DFT results

V_Ru^{0} (site 4 of 4) in tetragonal Nb3Ru7Ir2 in P-4m2 (supercell size: 48 atoms) was studied in r2SCAN+D3(BJ)-ATM, where its electronic DOS in a window of about ±0.4 eV centered on the Fermi energy equals 0.929 states/eV per atom. Ga3SiSn4Bi4 in Cm was studied in PBEsol, where its calculated bandgap equals 0.00 eV. Within r2SCAN, Ca substituting for La (next to 6 La, 2 Mg and 6 Zn) in MgLa4Zn3 in Pmmm (1 in 16) is found to have a ΔE_sub of 0.16 eV. orthorhombic BaSrPdAg3Ga4 in I2_12_12_1 was studied in optB88-vdW, where its electronic DOS in a window of about ±0.4 eV centered on the Fermi energy equals 0.539 states/eV per atom.